Sr₃Mn₂O₇ (I4/mmm, #139); r2SCAN+U; rms displacement along one axis at 0 K (Sr) 0.037 Å; rms displacement along one axis at 0 K (Mn) 0.034 Å; rms displacement along one axis at 0 K (O) 0.057 Å
ThTe₃ (P2₁/m, #11); r2SCAN+rVV10; rms displacement along one axis at 0 K (Th) 0.032 Å; rms displacement along one axis at 0 K (Te) 0.042 Å
LaRu₃B₂ (P6/mmm, #191); r2SCAN; rms displacement along one axis at 0 K (La) 0.041 Å; rms displacement along one axis at 0 K (Ru) 0.034 Å; rms displacement along one axis at 0 K (B) 0.061 Å
PdPtS₂ (Pmmm, #47); r2SCAN; rms displacement along one axis at 0 K (Pd) 0.036 Å; rms displacement along one axis at 0 K (Pt) 0.031 Å; rms displacement along one axis at 0 K (S) 0.043 Å
SnP2N4 (Cmm2); r2SCAN; rms displacement along one axis at 0 K (Sn) 0.036 Å; rms displacement along one axis at 0 K (P) 0.037 Å; rms displacement along one axis at 0 K (N) 0.052 Å
Cu₂Cr₃HfS₈ (Pmna, #53); r2SCAN; rms displacement along one axis at 0 K (Cu) 0.046 Å; rms displacement along one axis at 0 K (Cr) 0.042 Å; rms displacement along one axis at 0 K (Hf) 0.035 Å; rms displacement along one axis at 0 K (S) 0.048 Å
NaSn(C₂O₄)F·H₂O (P-1, #2); r2SCAN+rVV10; rms displacement along one axis at 0 K (Na) 0.070 Å; rms displacement along one axis at 0 K (Sn) 0.044 Å; rms displacement along one axis at 0 K (H) 0.144 Å; rms displacement along one axis at 0 K (C) 0.059 Å; rms displacement along one axis at 0 K (O) 0.072 Å; rms displacement along one axis at 0 K (F) 0.068 Å
Mn2Ir (Cmcm); r2SCAN; rms displacement along one axis at 0 K (Mn) 0.040 Å; rms displacement along one axis at 0 K (Ir) 0.028 Å
ordered In₀.₂₅Al₀.₇₅P (P-43m, #215); r2SCAN; rms displacement along one axis at 0 K (In) 0.039 Å; rms displacement along one axis at 0 K (Al) 0.052 Å; rms displacement along one axis at 0 K (P) 0.048 Å
LaNiIn (P-62m, #189); r2SCAN; rms displacement along one axis at 0 K (La) 0.039 Å; rms displacement along one axis at 0 K (Ni) 0.054 Å; rms displacement along one axis at 0 K (In) 0.040 Å
Nb2NiSe2S4 (C2/m); r2SCAN+rVV10; rms displacement along one axis at 0 K (Ni) 0.045 Å; rms displacement along one axis at 0 K (Nb) 0.036 Å; rms displacement along one axis at 0 K (Se) 0.040 Å; rms displacement along one axis at 0 K (S) 0.049 Å
Nd₂As₄O₉ (P-1, #2); r2SCAN; rms displacement along one axis at 0 K (Nd) 0.034 Å; rms displacement along one axis at 0 K (As) 0.042 Å; rms displacement along one axis at 0 K (O) 0.064 Å